Calculated properties

With r2SCAN+rVV10, we obtain for hexagonal C (0001) on BaNiO3 (10-10) (remark: this method failed a lab check: work of separation) a work of separation of 0.38 J/m².
With r2SCAN+rVV10 with HSE06 band edges, we obtain for SnS on CdPSe3 (remark: this method failed a lab check: barrier for holes) a hole barrier from the lower sheet into the upper of -1.112 eV.
Calculations on P4/nmm LaOBr(001) on Fm-3m CoSi2(110) with r2SCAN+rVV10 (remark: this method missed its lab check) yield a static permittivity of the film's bulk crystal along the normal of 11.1 and an electronic permittivity of the film's bulk crystal along the normal of 4.27.
Calculations on Sc substituting for Ti at the TiSi(101)/Si(001) interface (sheet concentration of 1.69×10¹⁴ atoms/cm²) with DFT-HSE06 (remark: an idealized interface; the same calculation in r2SCAN failed its lab check) yield an energy relative to the main interface site (in place of Ti, in the first atomic layer of TiSi) of 0.00 eV, an energy relative to the main interface site (in place of Ti, in the third atomic layer of TiSi) of 0.09 eV and an energy relative to the main interface site (in place of Ti, in the interior of TiSi) of 0.15 eV.
With HSE06 with spin–orbit coupling, we obtain for the In0.375Ga0.625As0.75P0.25–InP heterointerface, strained to In0.25Ga0.75As (001) an electron barrier from the first layer into the second of 0.088 eV, a hole barrier from the first layer into the second of 0.293 eV, a calculated first layer's gap of 1.031 eV and a calculated second layer's gap of 1.413 eV.
Calculations on Er2O2Se (0001) grown on BeO (11-20) with r2SCAN+rVV10 with HSE06 band edges (remark: 4f levels left out) yield a valence offset (film less substrate) of 2.84 eV and a conduction offset (film less substrate) of -3.78 eV.
With r2SCAN+rVV10, we obtain for SnTe (100) on As2Te3 (201) a work of separation of 0.32 J/m², a shortest distance across of 3.11 Å and an interface dipole of -0.17 eV.
With a dielectric-dependent hybrid with spin–orbit coupling, we obtain for the BiScO3–SrZrxSn1−xO3 (x = 0.25) heterointerface, strained to SrZr0.25Sn0.75O3 (001) (remark: this method failed a lab check: barrier for electrons) an electron barrier from the first layer into the second of 0.609 eV.
With r2SCAN+rVV10, we obtain for AlB2-type YSi2 (10-11) on Si2N2O (110) a shortest distance across of 1.78 Å and an interface dipole of -0.86 eV.
With r2SCAN+rVV10 with dielectric-dependent hybrid r2SCAN band edges, we obtain for GaSb (110) grown on AlInAs2 (100) [zincblende (110)], lattice match 3 (remark: this method missed its lab check) a valence offset (film less substrate) of 0.92 eV and a conduction offset (film less substrate) of -0.10 eV.
With r2SCAN+rVV10, we obtain for AuSn (10-10) on LaMg (100) a work of separation of 2.46 J/m², a shortest distance across of 2.88 Å and a contact potential of 1.83 eV.
Calculations on a vertical GaS/WSi2N4 heterostructure of monolayers with r2SCAN+rVV10 yield a binding energy of 16.69 meV/Å², a spacing of 3.358 Å and an interface dipole of 0.082 eV.
With HSE06 with spin–orbit coupling, we obtain for the AlxGa1−xP (x = 0.25)–Al0.875Ga0.125As0.0625P0.9375 heterointerface, strained to In0.0625Ga0.9375P (001) an electron barrier from the first layer into the second of -0.348 eV, a hole barrier from the first layer into the second of 0.339 eV, a calculated first layer's gap of 2.202 eV and a calculated second layer's gap of 2.192 eV.
Calculations on 3C-SiC (001) covered by Pd2Ge with r2SCAN with HSE06 band edges (remark: this method failed its lab check) yield an electron barrier of 0.71 eV and a hole barrier of 1.51 eV.
With r2SCAN+rVV10, we obtain for Cmcm BaPd(010) on P42/nmc ZrO2(001) a shortest distance across of 2.56 Å and an interface dipole of -1.67 eV.
With r2SCAN+rVV10 with HSE06 band edges, we obtain for R-3m Ti5Al2C3(0001) on Pna21 MgSiN2(010) (remark: this method failed a lab check: a barrier's change between two metals on one substrate) an electron barrier of 2.31 eV and a hole barrier of 3.28 eV.
With r2SCAN+rVV10, we obtain for SrWO4 (001) on Gd3NbO7 (010) a work of separation of 0.85 J/m², a shortest distance across of 2.35 Å and an interface dipole of -0.44 eV.
Calculations on Si0.3125Ge0.6875/Si0.15625Ge0.84375 on Ge(001) with HSE06 with spin–orbit coupling yield an electron barrier from the first layer into the second of 0.180 eV, a hole barrier from the first layer into the second of -0.089 eV, a calculated first layer's gap of 0.753 eV and a calculated second layer's gap of 0.844 eV.
Calculations on I4/mmm TaNi2(110) on F-43m CuBr(110) with r2SCAN+rVV10 with HSE06 band edges (remark: this method failed a lab check: a barrier's change between two metals on one substrate) yield an electron barrier of 1.34 eV and a hole barrier of 0.85 eV.
Calculations on B in place of Al, Ga or In at the interface of In0.5Al0.5P on In0.5Ga0.5P(001) (0.78×10¹⁴ per cm²) with DFT-r2SCAN yield a segregation energy (from the interior of In0.5Ga0.5P) of -0.01 eV, a segregation energy (from the interior of In0.5Al0.5P) of -0.09 eV and a shift of the band offsets (In0.5Al0.5P less In0.5Ga0.5P) of 0.00 eV.
With r2SCAN with HSE06 band edges, we obtain for AlN (10-10) covered by ScAl3 (remark: this method failed its lab check) an electron barrier of 2.39 eV and a hole barrier of 3.21 eV.
With r2SCAN with HSE06 band edges, we obtain for crystalline Hf deposited on amorphous HfSiO4 (remark: a learned potential made the glass; doubtful) a hole barrier of 4.849 eV.
With r2SCAN+rVV10, we obtain for Mo(110) on HfO2(001) (baddeleyite structure) a spacing of 1.51 Å.
Calculations on AgAlTe2 (110) grown on ZnTe (110) with r2SCAN+rVV10 with dielectric-dependent hybrid r2SCAN band edges (remark: not checked against measurements) yield a valence offset (film less substrate) of 0.00 eV and a conduction offset (film less substrate) of -0.01 eV.
With r2SCAN+rVV10, we obtain for a Co (0001)/Hf-terminated SrHfO3 (101) stack (remark: this method failed a lab check: a work of adhesion's change between two substrates) a work of separation of 1.60 J/m², a work of adhesion (at most twice the metal's surface energy) of 1.60 J/m² and a contact angle of 112 degrees.
Calculations on largely disordered AlCd deposited on amorphous ZrO2, interfacial oxygen 2 nm⁻² with DFT-r2SCAN (remark: a learned potential made the glass; this method failed its lab check) yield an effective work function of 3.613 eV.
With DFT-r2SCAN, we obtain for W3Tl on amorphous HfSiO4 (remark: a learned potential made the glass) a work function of the parted electrode of 4.077 eV and a unrelaxed work of separation of 0.647 J/m².
Calculations on crystalline NiW deposited on amorphous HfO2, interfacial oxygen 2 nm⁻² with r2SCAN with HSE06 band edges (remark: a learned potential made the glass; doubtful) yield a hole barrier of 3.722 eV.
With r2SCAN+rVV10 with HSE06 band edges, we obtain for HfS3 (001) grown on RbBr (100) a valence offset (film less substrate) of 0.07 eV and a conduction offset (film less substrate) of -3.36 eV.
With DFT-r2SCAN, we obtain for As_Si at the CoSi(001)/Si(001) interface (sheet concentration of 1.35×10¹⁴ atoms/cm²) (remark: a nearly equal site gives another shift; an idealized interface; this method failed its lab check) a shift of the electron barrier (doped less clean) of -0.17 eV.
Calculations on FeSi (110) on Mg2Ge (110) with r2SCAN+rVV10 yield a work of separation of 2.61 J/m², a shortest distance across of 2.48 Å and an interface dipole of 1.64 eV.
Calculations on Ge_Si at the graded SiO2/Si(001) interface (sheet concentration of 1.69×10¹⁴ atoms/cm²) with DFT-HSE06 (remark: an idealized interface; this method failed its lab check) yield a segregation energy (from the interior of Si) of -0.07 eV and a potential step from the dopant (rise of SiO2's bands against Si's) of -0.06 eV.